Calculations on K2NiF4-type Sr2CoO4 (double counting: following, kelvin: 600) with PBEsol+DMFT at 600 K, paramagnetic yield a paramagnetic DMFT band gap of 0.0 eV, a maximum single-axis long-lived local moment of the paramagnetic phase from DMFT of 1.9 μB and a maximum root-mean-square z component of the instantaneous local moment in DMFT of 2.24 μB.